{"compound": "zinc-blende GaAs", "system": "point defect Pd_Ga, in the q = -1 charge state", "method": "r²SCAN", "remark": "rough, as its electronic state depends on the k-points; rough, as an atom is too loosely held to be harmonic; sensitive to a small gap between the defect's levels", "Pd–As stretching force constant for the 3 nearest As neighbors [eV/Å²]": 6.0, "k_stretch(Pd–As) for the 4th nearest As [eV/Å²]": 5.2}